DFT results

Within MACE-MPA-0+D3(BJ) (machine-learned potential), an isolated sheet of Sn3S2Se4 in #12 (1-layer) is found to have an energy of cleavage of 0.38 J m⁻².

Within r2SCAN+D3(BJ), an isolated sheet of WSSe in #156 (1-layer) is found to have an energy of cleavage of 0.46 J m⁻².

Within optB88-vdW, a sheet of TaMoSe4 in Cm (1 layer) is found to have an energy of cleavage of 0.44 J m⁻².

An isolated sheet of HfSSe in #11 (2-layer-thick film) was studied in PET-OMat-S+D3(BJ) (machine-learned potential), where its energy of cleavage equals 0.42 J m⁻².